First-principles data

Within r2SCAN, a Ga atom (with a share of the trapped electrons; neighbours O at 1.87, 1.91 and 1.97 Å; nearest metal Ga at 2.40 Å; 1.56 Å from the defect) at an O vacancy holding one H (charge -1; as H on metal; the missing O was bonded to 3 Ga; nearest metals Ga at 1.6 Å, Ga at 1.7 Å, Ga at 2.1 Å, Ga at 3.2 Å and Ga at 3.6 Å) in amorphous Ga-Zn-O with Ga:Zn = 5:1 (remark: such values missed their lab check; a learned potential made the glass; metals trap two of the electrons) is found to have a C_Q (e²qQ/h) of ⁷¹Ga of -31.8 MHz and a quadrupolar asymmetry of 0.72. Within LAK on r²SCAN geometries, a Ga atom (with a share of the trapped electrons; neighbours O at 1.87, 1.93 and 1.97 Å; nearest metal Ga at 2.58 Å; 2.96 Å from the defect) at interstitial H (charge -1; as a hydroxyl; nearest metals Zn at 2.6 Å, Ga at 2.6 Å, Zn at 2.7 Å, Zn at 2.8 Å and Ga at 2.9 Å) in amorphous Ga-Zn-O with Ga:Zn = 1:1 (remark: such values missed their lab check; a learned potential made the glass; metals trap two of the electrons) is found to have a C_Q (e²qQ/h) of ⁷¹Ga of 33.3 MHz and a quadrupolar asymmetry of 0.49. A Ga atom (bonded to 4 O; 2.50 Å from the defect) at interstitial H (charge +1; as a hydroxyl; nearest metals Ga at 2.5 Å, Ga at 2.5 Å, Ga at 2.7 Å, Ga at 2.9 Å and Ga at 3.1 Å) in Ga₂O₃ in the amorphous state was studied in r2SCAN (remark: such values missed their lab check; a learned potential made the glass), where its C_Q (e²qQ/h) of ⁷¹Ga equals 20.5 MHz and its quadrupolar asymmetry equals 0.89. A Ga atom (bonded to 4 O; to 5 O without the defect; 3.50 Å from the defect) at an O vacancy holding two H (charge 0; as two H on metals; the missing O was bonded to 2 In and 2 Ga; nearest metals Ga at 1.6 Å, Ga at 1.9 Å, In at 2.9 Å, In at 3.4 Å and In at 3.5 Å) in amorphous multicomponent oxide with In, Ga and Zn cations in a mole ratio of 3:2:1 was studied in HSE06 on r²SCAN geometries (remark: such values missed their lab check; a learned potential made the glass; includes a lasting rearrangement of the glass), where its C_Q (e²qQ/h) of ⁷¹Ga equals 25.1 MHz. Within r2SCAN, a Ga atom (bonded to 5 O at 1.90 to 2.14 Å) in amorphous In-Ga-O with In:Ga = 1:5 (quenched structure 4, no defects) (remark: such values missed their lab check; a learned potential made the glass) is found to have a C_Q (e²qQ/h) of ⁷¹Ga of 27.0 MHz and a quadrupolar asymmetry of 0.43. Within HSE06 on r²SCAN geometries, a Ga atom (bonded to 4 O; 3.22 Å from the defect) at an O vacancy holding one H (charge +1; as H on metal; the missing O was bonded to 2 Ga and 1 Zn; nearest metals Ga at 1.7 Å, Zn at 2.2 Å, Ga at 2.2 Å, Zn at 2.8 Å and Ga at 3.2 Å) in amorphous multicomponent oxide with In, Ga and Zn cations in a mole ratio of 2:3:1 (remark: such values missed their lab check; a learned potential made the glass; includes a lasting rearrangement of the glass) is found to have a C_Q (e²qQ/h) of ⁷¹Ga of 15.2 MHz. A Ga atom (bonded to 4 O at 1.87 to 1.89 Å) in amorphous In-Ga-Zn oxide (In:Ga:Zn = 3:1:1) (defect-free, quenched sample 6) was studied in r2SCAN (remark: such values missed their lab check; a learned potential made the glass), where its C_Q (e²qQ/h) of ⁷¹Ga equals -12.4 MHz and its quadrupolar asymmetry equals 0.73. Within r2SCAN, a Ga atom (neighbours O at 1.80, 1.86 and 1.92 Å; H at 1.65 Å; nearest metal Zn at 3.06 Å; 1.65 Å from the defect) at an O vacancy holding one H (charge +1; as H on metal; the missing O was bonded to 2 Ga and 1 Zn; nearest metals Zn at 1.9 Å, Ga at 2.0 Å, Ga at 2.5 Å, Ga at 3.1 Å and Ga at 3.2 Å) in amorphous Ga-Zn-O with Ga:Zn = 2:1 (remark: such values missed their lab check; a learned potential made the glass) is found to have a C_Q (e²qQ/h) of ⁷¹Ga of -21.0 MHz and a quadrupolar asymmetry of 0.88.